ordered Rb₄Si₀.₅Ge₀.₅O₄ [P1, #1] by DFT (PBEsol) → formation energy referenced to the P-1 phases of Rb₄SiO₄ and Rb₄GeO₄ 0.796 meV atom⁻¹